Formula, Symmetry, System, Theory, Result
(100) NbSi₂Ti surface, Immm, t_film = 3.6 Å, DFT-PBE, surface energy 1.95 J/m²
(110) AlAuMn₂ surface, Pmmm, t_film = 9.0 Å, DFT-PBEsol, mean density of states in a window of roughly ±0.2 eV centred on E_F 0.845 states/eV per atom; near-E_F spin polarization -52.88 %; maximum spin magnetic moment on a single atom 3.451 μ_B